Formula & Space group & Case & Method & Result \\
\hline
trigonal La$_{3}$BiSe$_{2}$ & P$\bar{3}$m1 & - & DFT-r2SCAN & ρ$_{ph}$(300 K) along the most conductive axis 42.74 μΩ-cm; maximum-to-minimum directional resistivity ratio 1.36; r2SCAN electron-phonon resistivity at 77 K in the Ziman approximation 9.37 μΩ-cm; temperature coefficient of resistivity (TCR) due to electron-phonon scattering at 300 K, calculated with r2SCAN 0.346 % per K; Drude relaxation time at 300 K (r2SCAN) 11.3 fs; Drude plasma frequency calculated with r2SCAN 3.04 eV \\
tetragonal Sn$_{5}$SbTe$_{4}$ & I4/mmm & - & DFT-PBEsol & ρ$_{ph}$(300 K) along the most conductive axis 53.40 μΩ-cm; maximum-to-minimum directional resistivity ratio 1.49; resistivity due to phonon scattering at 77 K, calculated with Ziman's formula 12.98 μΩ-cm; phonon-limited (1/ρ)(dρ/dT) at T = 300 K 0.342 % per K; electron mean free time in the Drude model at 300 K 9.1 fs; ħω_p (PBEsol) 2.99 eV \\
tetragonal Ni$_{6}$GeSi & P4/mmm & - & DFT-r2SCAN & ρ$_{ph}$(300 K) along the most conductive axis 37.30 μΩ-cm \\
monoclinic Nb$_{2}$As$_{3}$ & C2/m & spin-orbit: if heavy & DFT-r2SCAN & ρ$_{ph}$(300 K) along the most conductive axis 61.50 μΩ-cm; maximum-to-minimum directional resistivity ratio 2.70; electrical resistivity due to phonon scattering at 77 K in the Ziman approximation, using r2SCAN with any correction for spin-orbit interaction 13.75 μΩ-cm; relative increase in electron-phonon resistivity with temperature at 300 K in r²SCAN (spin-orbit correction included, if any) 0.364 % per K; electron transport relaxation time τ$_{tr}$ at 300 K (Drude model, r2SCAN, incl. any SOC correction) 8.7 fs; bare plasma frequency from the r2SCAN functional, after any correction for spin-orbit effects 2.51 eV \\